optB86b-vdW predicts that Zr2Hf2N3 (space group #139) has a mean density of states in a window of roughly ±0.2 eV centred on EF of 0.473 states/eV per atom.
DFT-HSE06 predicts that CuWNi2 (space group #123) has a mean density of states in a window of roughly ±0.2 eV centred on EF of 0.334 states/eV per atom and a mean magnitude of the group velocity on the Fermi surface of 7.368 10⁵ m/s.
r2SCAN-L gives CuAg2 (space group #123) a mean density of states in a window of roughly ±0.2 eV centred on EF of 0.291 states/eV per atom.
DFT-HSE06 gives Al2CuCo3 (space group #99) (-3% (001) biaxial strain) (remark: doubtful: the cell isn't fully relaxed) a mean density of states in a window of roughly ±0.2 eV centred on EF of 0.296 states/eV per atom, a spin polarization ratio near the Fermi energy of -17.01 %, a largest atomic spin magnetic moment of 1.867 Bohr magnetons, a strain energy of 21.02 meV atom⁻¹ and an avg. in-plane stress (+ = tension) of -6.657 GPa.
DFT-PBEsol predicts that RuCoNbSi2 (space group #119) (with the lattice vectors of NbCoNiSi2) has a mean density of states in a window of roughly ±0.2 eV centred on EF of 0.675 states/eV per atom.
MS0 gives MoGeAs (space group #129) (with the lattice vectors of NbGeAs) a mean density of states in a window of roughly ±0.2 eV centred on EF of 0.706 states/eV per atom.
BEEF-vdW gives AgCuSc (space group #107) a mean density of states in a window of roughly ±0.2 eV centred on EF of 0.429 states/eV per atom and a mean magnitude of the group velocity on the Fermi surface of 4.797 10⁵ m/s.
DFT (LDA) predicts that Sc4PAsBi2 (space group #10) (under 0.5 GPa) has a mean density of states in a window of roughly ±0.2 eV centred on EF of 0.323 states/eV per atom.
AM05 predicts that AgIr2Cd3 (space group #123) has a mean density of states in a window of roughly ±0.2 eV centred on EF of 0.380 states/eV per atom.
DFT-PBEsol gives Co3IrNb2 (space group #166) (with the lattice vectors of Zr2IrCo3) a mean density of states in a window of roughly ±0.2 eV centred on EF of 1.586 states/eV per atom, a spin polarization ratio near the Fermi energy of -12.75 % and a largest atomic spin magnetic moment of 0.611 Bohr magnetons.
DFT (LDA) predicts that Pb2Sn3Si3 (space group #38) (under 1 GPa) has a mean density of states in a window of roughly ±0.2 eV centred on EF of 0.134 states/eV per atom.
DFT-HSE06 predicts that PtNb2 (space group #140) (-1.6% (001) biaxial strain) has a mean density of states in a window of roughly ±0.2 eV centred on EF of 0.676 states/eV per atom, a strain energy of 14.04 meV atom⁻¹ and an avg. in-plane stress (+ = tension) of -8.119 GPa.
DFT (LDA) gives FeIrCu2 (space group P4mm) (remark: not the ground state) a mean density of states in a window of roughly ±0.2 eV centred on EF of 1.065 states/eV per atom, a mean magnitude of the group velocity on the Fermi surface of 2.838 10⁵ m/s, a spin polarization ratio near the Fermi energy of -1.06 % and a largest atomic spin magnetic moment of 2.059 Bohr magnetons.
vdW-DF-cx predicts that CoTa2 (space group #140) (remark: doubtful: the average over energy may be far from the value at the Fermi level itself, and can even change the other way) has a mean density of states in a window of roughly ±0.2 eV centred on EF of 0.851 states/eV per atom.
DFT-PBEsol predicts that lead dioxide (space group #12) has a mean density of states in a window of roughly ±0.2 eV centred on EF of 0.136 states/eV per atom.
AM05 gives W4NbC5 (space group Amm2) a mean density of states in a window of roughly ±0.2 eV centred on EF of 0.342 states/eV per atom.
r2SCAN+SOC gives CuAgSrSi2 (space group #119) a mean density of states in a window of roughly ±0.2 eV centred on EF of 0.303 states/eV per atom.
DFT-r2SCAN gives CuPtWTi (space group #47) a mean density of states in a window of roughly ±0.2 eV centred on EF of 0.694 states/eV per atom, a mean magnitude of the group velocity on the Fermi surface of 4.357 10⁵ m/s, a direction-averaged Drude plasma frequency of 5.816 eV and a directionally averaged resistivity–mean free path product of 8.541 10⁻¹⁶ Ω m².
MS-PBEl predicts that ZnAg2Sc3 (space group #123) (with the lattice vectors of Sc3Ni2Zn) has a mean density of states in a window of roughly ±0.2 eV centred on EF of 0.664 states/eV per atom.
DFT-PBEsol gives CaTaP2 (space group R-3m) a mean density of states in a window of roughly ±0.2 eV centred on EF of 0.493 states/eV per atom, a mean magnitude of the group velocity on the Fermi surface of 4.534 10⁵ m/s, a GH of 64.25 GPa, a polycrystalline Young's modulus (Hill) of 160.3 GPa, a C11 of 189.8 GPa and a C12 of 49.16 GPa.
AM05 gives CuAu2SbSe4 (space group #121) (under 0.5 GPa) a mean density of states in a window of roughly ±0.2 eV centred on EF of 0.471 states/eV per atom.
DFT-PBEsol predicts that Sn2Ir (space group #136) has a mean density of states in a window of roughly ±0.2 eV centred on EF of 0.355 states/eV per atom and a relative energy vs. the Fm-3m polymorph of 120.6 meV atom⁻¹.
SOGGA predicts that Al2In2N3As (space group #6) (biaxially strained by -3% in the (001) plane, cell otherwise fixed) has a mean density of states in a window of roughly ±0.2 eV centred on EF of 0.136 states/eV per atom, a strain energy of 26.66 meV atom⁻¹ and an avg. in-plane stress (+ = tension) of -9.842 GPa.
DFT-HSE06 predicts that HgTi2 (space group #139) has a mean density of states in a window of roughly ±0.2 eV centred on EF of 0.428 states/eV per atom and a mean magnitude of the group velocity on the Fermi surface of 3.414 10⁵ m/s.
r2SCAN-L predicts that BaCa (space group Fd-3m) (remark: doubtful) has a mean density of states in a window of roughly ±0.2 eV centred on EF of 1.271 states/eV per atom and a mean magnitude of the group velocity on the Fermi surface of 2.125 10⁵ m/s.
OFR2 gives AlMo3 (space group #63) a mean density of states in a window of roughly ±0.2 eV centred on EF of 0.917 states/eV per atom.
TPSS gives Sc4SbTe4 (space group #12) a mean density of states in a window of roughly ±0.2 eV centred on EF of 0.347 states/eV per atom.
DFT (LDA) predicts that Ti5Al (space group #187) (under 10 GPa) has a mean density of states in a window of roughly ±0.2 eV centred on EF of 0.935 states/eV per atom.
TASK gives CuMoTi (space group #129) (+1.5% (100) biaxial strain) a mean density of states in a window of roughly ±0.2 eV centred on EF of 0.458 states/eV per atom.
DFT-HSE06 gives FeMn2Si (space group #123) (with the lattice vectors of Mn2FeZn) (remark: doubtful: it relaxed to a cell whose proportions differ from the given one's by over 8%) a mean density of states in a window of roughly ±0.2 eV centred on EF of 0.425 states/eV per atom, a spin polarization ratio near the Fermi energy of -34.85 % and a largest atomic spin magnetic moment of 4.105 Bohr magnetons.
DFT-HSE06 predicts that HfZrCu2 (space group P4mm) (on the lattice of HfZrAg2) has a mean density of states in a window of roughly ±0.2 eV centred on EF of 0.527 states/eV per atom and a mean magnitude of the group velocity on the Fermi surface of 4.548 10⁵ m/s.
DFT-PBEsol predicts that In2GaTe3 (space group P-3m1) (-1% biaxial strain in the (0001) plane) has a mean density of states in a window of roughly ±0.2 eV centred on EF of 0.382 states/eV per atom, a direction-averaged Drude plasma frequency of 6.140 eV, an ωp (basal plane) of 6.144 eV, a directionally averaged resistivity–mean free path product of 13.13 10⁻¹⁶ Ω m², an in-plane ρλ product of 13.05 10⁻¹⁶ Ω m² and a ρλ product along [001] of 13.29 10⁻¹⁶ Ω m².